First-principles data

[DFT-PBEsol] monoclinic HfO2 (space group No. 14), niobium on the hafnium site (NbHf), net charge +1 e: separation between niobium and its 5th closest neighboring oxygen atom = 2.09 Å, Nb–O stretching force constant for the 5th nearest O atom = 3.7 eV/Å², separation between niobium and its 6th closest neighboring oxygen atom = 2.17 Å, Nb–O stretching force constant for the 6th nearest O atom = 1.7 eV/Å², separation between niobium and its 7th closest neighboring oxygen atom = 2.22 Å, Nb–O stretching force constant for the 7th nearest O atom = -1.3 eV/Å²
[ωB97M-V//PBE0-D3(BJ)] the gas-phase reaction Ca(acac)2 + H2O → Ca(OH)(acac) + Hacac, acac: acetylacetonato (remark: not checked against measurements): reaction enthalpy at 298 K = 126.5 kJ/mol, Gibbs energy change on reaction at 298 K and 1 bar = 111 kJ/mol, Gibbs energy change on reaction at 500 K and 1 bar = 100 kJ/mol, Gibbs energy change on reaction at 700 K and 1 bar = 88 kJ/mol